First-principles data

Q: What does r2SCAN give for the (0001) surface plane of D019 MoRh3 (P63/mmc, hexagonal)?
A: The work function is 5.19 eV.